GGA-PBEsol predicts that ZnAl2O4 (zinc aluminum oxide) (Cmcm, orthorhombic) has an aggregate shear-wave velocity VS of 3.891 km s⁻¹ and a Debye temperature derived from elastic moduli of 632.8 K.
r²SCAN predicts that Sc5GeS4(001) surface (I4/m, tetragonal) (film thickness 10.4 Å) has a density of states N(E) averaged over approximately EF ± 0.2 eV of 0.387 states/eV per atom.
GGA-PBEsol predicts that Zr4CN3(11-20) surface (P-3m1, trigonal) (film thickness 6.4 Å) has a work function φ of 3.55 eV.
GGA-PBEsol predicts that a neutral Au_Ag center in intermetallic Au2Ag (Pnma, orthorhombic) (24 atoms per supercell) has a density of states N(E) averaged over approximately EF ± 0.4 eV of 0.264 states/eV per atom.